With LC-ωPBE-D3(BJ)/SMD//B3LYP-D4 with no outer waters, we obtain for the aqueous equilibrium [CeF6]²⁻ + F⁻ ⇌ [CeF7]³⁻ (remark: the same calculation in ωB97M-V/SMD missed its lab check; the method's mean absolute error on like measurements is 8.8 log units) a log10 of the complex formation constant at 25 °C of -1.7.
With r²SCAN-D4//PBE0-D3(BJ), we obtain for the gas-phase reaction AlMe(NMe2)2 → Al(NMe2)2 + Me (remark: not checked against measurements) a DH_298 (bond dissociation enthalpy) of 323.9 kJ mol⁻¹.
With r²SCAN, we obtain for a Zn atom (bonded to 4 O; 2.88 Å from the defect) at interstitial H (charge -1; as H on metal; nearest metals In at 1.9 Å, In at 2.1 Å, In at 2.8 Å, In at 2.8 Å and Zn at 2.9 Å) in a-InGaZnO4 at a low density of 4.75 g/cm³ (remark: not checked against measurements; a learned potential made the glass; the structure isn't a minimum in HSE06; usually not the lowest form at this charge; without the cell's charged background, about 0.2 eV higher per unit of positive charge; with the core hole its sign may differ) an initial-state zinc 1s core-electron binding energy minus its mean value in the film without defects of -0.09 eV and an initial-state zinc 1s core-electron binding energy minus that of the same atom without the defect of -0.25 eV.
With r²SCAN+rVV10, we obtain for a top Hf atom (originally bonded to 6 F) carrying 1 C2H5 (the surface has 1 F fewer) on (100) facet of HfF4 (cell area 1.52 nm²) an atoms-in-molecules (AIM) Bader charge of Hf of 2.71 e, a total net charge on the ligands (Bader) of -0.38 e, a displacement of the Hf atom toward the vacuum of 0.02 Å, a minimum Hf-surface bond length of 2.02 Å and a no. of Hf-surface bonds left of 5.
Calculations on a vacuum-separated HfO2 (101) slab containing 8 cation planes and constructed from the non-centrosymmetric orthorhombic structure (space group Pca2_1) (polar c axis, coverage of 3 H2O per 36 Å² on each face) with one-shot HSE06 on r²SCAN+rVV10 orbitals and geometries (remark: not checked against measurements; it may have no barrier to the lower form; sensitive to the arrangement of H; only metastable; the k-mesh can miss a band edge) yield an EA (bulk band edge, positive polar face) of -0.98 eV and an electron affinity from the bulk CBM at the negative polar surface of 2.12 eV.
Calculations on Zr3O in R-3c, No. 167 (r2SCAN-relaxed structure) with HSE06 + Boltzmann transport with a constant mean free path (remark: not checked against measurements) yield an orbital MR (B ⊥ I, Bλ = 100 T nm, three-axis average) of 2.7 %, an orbital MR (B ⊥ I, Bλ = 1000 T nm, three-axis average) of 63 %, an orbital Δρ∥/ρ0 averaged over three axes at Bℓ = 100 T·nm of 1.0 % and an orbital Δρ∥/ρ0 averaged over three axes at Bℓ = 1000 T·nm of 11 %.
With r²SCAN-D4//ωB97X-D3(BJ), we obtain for the gas-phase proton-transfer reaction SiH2I2 + HCOOH → SiH2IOCHO + HI (remark: the same calculation in ωB97M-V missed its lab check on activation energies) an enthalpy of the singlet transition state relative to the separated reactants at 298 K of 53.5 kJ mol⁻¹.
With harmonic transition-state theory on rev-vdW-DF2, we obtain for the reaction Ru(cod)(CO)* → Ru(CO)* + cod* on Ru(0001) (cod: 1,5-cyclooctadiene) (remark: this method missed its lab check on barriers; the barrier may be too low, as DFT didn't follow the whole path; DFT didn't follow the whole path) a log10 of the forward rate coefficient in s⁻¹ at 200 °C of 1.2, a log10 of the forward rate coefficient in s⁻¹ at 300 °C of 3.3, a log10 of the forward rate coefficient in s⁻¹ at 400 °C of 4.7 and a 300 °C reverse rate constant per site at unit coverages, log10(k/s⁻¹) of 4.3.
Calculations on the etch step (*N)2(*NH)Si(SH) + HF(g) → (*N)2SiF(SH) + *NH2 (HF breaking the Si-N back bond (to *NH)) on β-phase Si3N4 (0001) surface functionalized with NH2 at 6.0 groups/nm² and NH at 6.0 groups/nm² (in-plane cell area of 1.50 nm²) with HSE06-D3(BJ)//r²SCAN+rVV10 (remark: not checked against measurements) yield a reactant adsorption energy (negative if bound) of -0.68 eV and a ΔE_rxn from isolated reactants to product of 1.43 eV.
Calculations on a free pair of neutral krypton and technetium atoms (energies in the center-of-mass system, collision at zero impact parameter, lowest state found) with scalar-relativistic MP2 (remark: not checked against measurements) yield a r_min(E = 1 eV) of 2.410 Å, a r_min(E = 10 eV) of 1.717 Å, a r_min(E = 30 eV) of 1.442 Å, a r_min(E = 100 eV) of 1.149 Å, a r_min(E = 300 eV) of 0.901 Å and a r_min(E = 1000 eV) of 0.643 Å.
Calculations on an O atom (bonded to 3 In and 1 Zn; 2.75 Å from the defect) at an O vacancy holding one H (charge -1; as H on metal; the missing O was bonded to 2 In and 2 Zn; nearest metals Zn at 1.5 Å, In at 2.1 Å, In at 2.2 Å, Zn at 2.4 Å and In at 3.4 Å) in a-In–Ga–Zn–O with cation ratio In:Ga:Zn = 2:1:1 with LAK on r²SCAN geometries (remark: such values missed their lab check; a learned potential made the glass; it may ionize in a larger cell; metals trap two of the electrons, and in HSE06 such forms are almost never as stable as charge +1) yield a ¹⁷O quadrupolar coupling constant C_Q of 1.29 MHz.
Calculations on N on O's site in theta-Al2O3 in C2/m (charge +2, spin 1/2, on the O site with 3 Al at a mean 1.83 Å, about C1 symmetry, nucleus: N with 1 O at 1.38 Å and 2 Al at 1.91 to 2.08 Å, part of the defect and with the most spin) with HSE yield an isotropic part of the nitrogen-14 hyperfine tensor of 30.1 MHz, a nitrogen-14 anisotropic hyperfine parameter (A∥ − a)/2 of 37.5 MHz, a ¹⁴N nuclear quadrupole coupling constant of -6.87 MHz, an asymmetry of the EFG tensor of 0.60, a site spin magnetisation (Voronoi-cell integration) of 0.711 electrons and a site-projected net spin of s character (PAW sphere) of 0.020 electrons.
Calculations on the gas-phase reaction Ni(PMe3)4 → Ni(PMe3)3 + PMe3 with r²SCAN-D4//PBE0-D3(BJ) (remark: this method missed its lab check) yield a DH_298 (bond dissociation enthalpy) of 155.7 kJ mol⁻¹.
Calculations on an O atom (neighbours Zn at 2.00 Å (which has 5 O), Zn at 2.03 Å (4 O), Zn at 2.03 Å (5 O), In at 2.11 Å (5 O); 2.57 Å from the defect) at interstitial H (charge 0; as H on metal; nearest metals Zn at 1.7 Å, Zn at 2.1 Å, Zn at 2.5 Å, Zn at 2.8 Å and Zn at 3.1 Å) in amorphous In-Zn-O with In:Zn = 1:3 with r²SCAN (remark: a learned potential made the glass; the structure isn't a minimum in HSE06; this form is never the stable one in HSE06) yield a spin-up minus spin-down s-electron count in the atomic PAW sphere of 0.003 electrons and a np↑ − np↓ within the atomic PAW sphere of 0.091 electrons.
Calculations on an O atom (neighbours Ga at 1.86 Å (which has 5 O), Zn at 1.91 Å (4 O), In at 2.06 Å (5 O); 2.53 Å from the defect) at an O vacancy (charge +2; the missing O was bonded to 1 In and 2 Ga; nearest metals In at 1.8 Å, Ga at 1.9 Å, Ga at 2.2 Å, Ga at 3.5 Å and Zn at 3.7 Å) in a-In–Ga–Zn–O with cation ratio In:Ga:Zn = 1:2:1 (broadening = 1 eV, energy calibrated to expt. ZnO peak) with LAK with a full core hole on r²SCAN geometries (remark: not checked against measurements; a learned potential made the glass; includes a lasting rearrangement of the glass) yield an O K-edge XAS peak cross-section (1st of 4 peaks) of 0.79 Mb, a cross section at the 2nd of 4 maxima in the O K-edge NEXAFS of 0.67 Mb, an O K-edge XANES peak cross-section (peak 3 of 4) of 0.65 Mb and an O K-edge XAS intensity at the top of peak 4 of 4 (as a cross section) of 0.59 Mb.
With CCSD(T)//ωB97X-D3(BJ), we obtain for the reaction HfOBr2(g) + e⁻ → HfBr2(g) + O⁻(g) (remark: not checked against measurements) a thermochemical onset at 0 K of 5.94 eV.
Calculations on an adatom of B on free-standing monolayer h-BN with dielectric-dependent range-separated hybrid r²SCAN yield a lowest-energy charge state for a mid-gap Fermi level of 0.00 e, a maximum stable charge state of 1 e and a lower end of the range of stable charges of -1 e.
With ωB97M-V//ωB97X-D3(BJ), we obtain for the gas-phase oxygen transfer Co(CO)3 + N2O → CoO(CO)3 + N2 (remark: this method missed its lab check on transition metals' reaction enthalpies) a heat of reaction ΔH at 298 K of -110.6 kJ mol⁻¹, a Gibbs free energy of reaction at 100 °C and 1 bar of -119.1 kJ mol⁻¹, a Gibbs free energy of reaction at 200 °C and 1 bar of -121.3 kJ mol⁻¹, a Gibbs free energy of reaction at 300 °C and 1 bar of -123.5 kJ mol⁻¹ and a Gibbs free energy of reaction at 400 °C and 1 bar of -125.9 kJ mol⁻¹.
Calculations on H2O adsorbate on a clean RuAl(110) substrate (adsorbed as the whole molecule, 1.00 per square nanometre) with r²SCAN+rVV10 (remark: this method missed its lab check) yield an adsorption energy, negative when adsorption is favourable of -0.66 eV.
With optB88-vdW//rev-vdW-DF2, we obtain for the (102) surface of Ni2Si in Pnma (outer planes as cut: Ni2/Ni2/Ni/Ni at depths of 0.0/0.3/0.8/1.2 Å, axes: 5.0 × 3.7 × 7.0 Å) (remark: not checked against measurements) a surface energy γ (at mid-range chemical potentials) of 2.36 J m-2.
Calculations on silicon nitride Si-N scission by OH⁻ with N(CH3)4⁺ (aqueous, cluster model Si(NH2)2F-NHSiH3) (associative mechanism, 3 additional explicit waters, preformed etchant complex at 1 mol/L) with LC-ωPBE-D3(BJ)/SMD//B3LYP-D4 (remark: this method missed its lab check) yield a Gibbs free energy of association of the separated reactants into the reactant complex at 25 °C of 25.8 kJ mol⁻¹, a G(TS1) − G(separated reactants) for Si–O bond formation with H transfer at 25 °C of 46.9 kJ mol⁻¹, a ΔG(INT1, adduct) at 25 °C relative to separated reactants of -8.2 kJ mol⁻¹, a relative free energy of the second transition structure (H transfer) at 25 °C, with the sum of the isolated reactants set to zero of 28.7 kJ mol⁻¹, a Gibbs energy ΔG of the 2nd intermediate (addition complex) relative to the infinitely separated reactants at 25 °C of 29.8 kJ mol⁻¹ and a free energy of the product complex with respect to the isolated reactants at 25 °C of -26.8 kJ mol⁻¹.
Calculations on the gas-phase reaction Al(C2H5)2(CH3O) → AlH(C2H5)2 + HCHO with ωB97M-V//PBE0-D3(BJ) (remark: this method missed its lab check on main-group barriers; the saddle lies below the separated products) yield a transition-state enthalpy relative to reactants at 298 K, one step of 185.3 kJ mol⁻¹.
With ωB97M-V with measured sublimation enthalpies and rev-vdW-DF2's formation energy of the solid, we obtain for the reaction 7/2 [Al(N(CH3)2)3]2(g) + 3 [CuCl]3(g) → Cu9Al4(s) + 3 AlCl3(g) + 21 CH3NCH2(g) + 21/2 H2(g) (remark: this method missed its lab check) a ΔH_rxn(298 K) of 24.54 eV.
Calculations on H2O adsorbed on hydroxylated MgO(111), with 13.1 bridging OH per nm² (adsorbed as the whole molecule, 1.09 per square nanometre) with HSE06-D3//r²SCAN+rVV10 (remark: not checked against measurements) yield an adsorption energy, negative when adsorption is favourable of -0.49 eV.